DFT results

| Formula | Case | Method | Remark | IR intensity per cell with the field normal to the surface [km/mol] |
|---|---|---|---|---|
| α-cristobalite SiO2(101) surface with 4.9 single silanol groups per nm² | band of the Hf-N stretch of N bonded to two C and Hf (mixed with the rock of CH3 bonded to N; one mode per cell) at the reacting site after the step O-H* + HfCp(NMe2)3 → O-Hf(C5H5)(NMe2)2* + HNMe2, 1.6 nm² cell | rev-vdW-DF2 | not checked against measurements; the product may have lower forms | 0.2 |